Calculations on rhombohedral Ir3MnO8 (space group R-3m) (under uniaxial strain of +2% in the [11-20] direction, other dimensions fixed) with HSE (remark: doubtful: the cells may be in different spin or electronic states, so their differences needn't come from the stated change) yield a total magnetic moment per atom of 0.2 μB per atom.
Calculations on tetragonal Al3Cu2Ni (space group P4/mmm) with SevenNet-0 (machine-learned potential) (remark: doubtful: it relaxed to a cell whose proportions differ from the given one's by over 8%; without LO-TO splitting) yield a top zone-centre optical mode of 313 cm⁻¹.
Calculations on trigonal In2AgAuNi (space group P3m1) (uniaxial [11-20] strain of -1%) with r²SCAN yield a strain averaged over the two transverse directions of 0.456 %.
With HSE, we obtain for monoclinic In2Na2S3Te (space group C2) a calculated energy band gap of 2.8 eV.
With MACE-MPA-0 (machine-learned potential), we obtain for monoclinic BeCd2Pb2Se5 (space group Cm) (remark: without LO-TO splitting) a top zone-centre optical mode of 453 cm⁻¹.
With GGA-PBEsol, we obtain for orthorhombic Pd2Pt2Fe11Mn (space group Amm2) (biaxial ε∥ = -2.4%, (100) plane) a near-Fermi-level density of states (DOS, window half-width ≈ 0.4 eV) of 1.101 states/eV per atom, a degree of spin polarisation around EF of -31.08 %, a max. atomic spin moment ms of 3.135 Bohr magnetons, a strain energy per atom of 10.57 meV/atom and an avg. in-plane stress (+ = tension) of -5.894 GPa.
With mBJ, we obtain for ZnIn2GeO6 (space group R3) a calculated energy band gap of 3.5 eV.
Calculations on double perovskite TaAlSr2O6 with WC yield an average electron effective mass of 0.79 m0.